Calculated properties

HfO2 (Pca21), N on O's site, on the O site with 4 Hf neighbours at a mean 2.18 Å, net spin 0 μB at charge +5 and 1 μB at charge +4, in a metastable form at charge +4; DFT (r2SCAN) (remark: it has rearranged away from the named sites; one charge is never the lowest (negative U); an unsure charge correction; a lower structure may be missing; from an extrapolated curve; such values missed their lab check); E(q = +5, R_eq of q = +4) − E(q = +5, R_eq of q = +5) 1.22 eV
4H-carborundum, N_C-V_C pair, hk configuration on the C sublattice, M = 0 μB (q = +3) and 1 μB (q = +2), metastable geometry in the +2 charge state; HISS (remark: the pair isn't bound at some charges; such values missed their lab check); E(q = +3, R_eq of q = +2) − E(q = +3, R_eq of q = +3) 0.68 eV; S_HR in charge state +3, from the geometry of charge state +2 16; effective mode energy in charge state +3, one-dimensional +3/+2 configuration coordinate 39 meV; E(q = +2, R_eq of q = +3) − E(q = +2, R_eq of q = +2) 0.62 eV; S_HR in charge state +2, from the geometry of charge state +3 14; effective mode energy in charge state +2, one-dimensional +3/+2 configuration coordinate 40 meV